Computed values

R8 germanium, neutral v_Ge center (site 1 of 2), under +1% of biaxial strain in the (0001) plane, 32-atom cell by DFT (PBE) => average outward movement of the atoms coordinating the defect site 0.004 Å, displacement d_max of the most displaced host atom 0.707 Å
C40 molybdenum disilicide, neutral v_Mo center, 27-atom cell by DFT (r2SCAN) => average outward movement of the atoms coordinating the defect site -0.050 Å, displacement d_max of the most displaced host atom 0.112 Å
C15 ZrMo2 [Fd-3m], neutral Mo vacancy, 24-atom cell by DFT (r2SCAN) => average outward movement of the atoms coordinating the defect site -0.101 Å, displacement d_max of the most displaced host atom 0.101 Å
Al3 As5 Ga3 N1 [#25], neutral v_Ga center (site 1 of 3), 24-atom cell by DFT (PBE) => average outward movement of the atoms coordinating the defect site 0.052 Å, displacement d_max of the most displaced host atom 0.346 Å
Pt2 Se6 Ti1 [#164], neutral v_Se center (site 1 of 3), 36-atom cell by PBE+D3(BJ) => average outward movement of the atoms coordinating the defect site 0.004 Å, displacement d_max of the most displaced host atom 0.045 Å
As2 Ga1 In4 P3 [#8], neutral Ga_P center (site 2 of 3), 30-atom cell by DFT (PBEsol) => average outward movement of the atoms coordinating the defect site 0.048 Å, displacement d_max of the most displaced host atom 0.095 Å
C1 Ge1 Si2 [#8], neutral v_Ge center (site 3 of 3), 36-atom cell by DFT (LDA) => average outward movement of the atoms coordinating the defect site -0.342 Å, displacement d_max of the most displaced host atom 0.540 Å
InAlN2 [P3m1], neutral N vacancy (site 5 of 6), 36-atom cell by DFT (PBE) => average outward movement of the atoms coordinating the defect site 0.035 Å, displacement d_max of the most displaced host atom 0.579 Å
calcium chloride (CaCl₂) [#225], neutral v_Cl center, 24-atom cell by DFT (r2SCAN) => average outward movement of the atoms coordinating the defect site -0.015 Å, displacement d_max of the most displaced host atom 0.075 Å
Br1 Cs2 I5 Sn1 [#107], neutral I_Sn center, 36-atom cell by DFT (r2SCAN) => average outward movement of the atoms coordinating the defect site 0.151 Å, displacement d_max of the most displaced host atom 0.203 Å
Al1 Ga1 N2 [#156], neutral v_Al center (site 2 of 3), 48-atom cell by DFT (PBE) => average outward movement of the atoms coordinating the defect site 0.239 Å, displacement d_max of the most displaced host atom 0.267 Å
Ge7 Si1 [#38], neutral Ge_Si center, 32-atom cell by DFT (PBE) => average outward movement of the atoms coordinating the defect site 0.044 Å, displacement d_max of the most displaced host atom 0.046 Å
Ge3 Si2 [#8], neutral v_Si center (site 2 of 4), 30-atom cell by DFT (PBEsol) => average outward movement of the atoms coordinating the defect site -0.323 Å, displacement d_max of the most displaced host atom 0.343 Å
Zn2InAl3O8 [P1], neutral O vacancy (site 8 of 8), 28-atom cell by DFT (PBE) => average outward movement of the atoms coordinating the defect site -0.109 Å, displacement d_max of the most displaced host atom 0.289 Å
Mo1 Se6 Te2 W3 [#187], neutral W_Se center (site 1 of 3), 36-atom cell by rev-vdW-DF2 => average outward movement of the atoms coordinating the defect site -0.125 Å, displacement d_max of the most displaced host atom 0.134 Å
Sn2SiGeO8 [Immm], neutral O vacancy (next to 1 Ge, 1 Si and 1 Sn), 24-atom cell by DFT (PBE) => average outward movement of the atoms coordinating the defect site -0.182 Å, displacement d_max of the most displaced host atom 0.725 Å